At the r2SCAN meta-GGA level, V substituting for Ta in Ta3W5 (Im-3m) (1 in 12) shows a substitutional energy of 0.24 eV.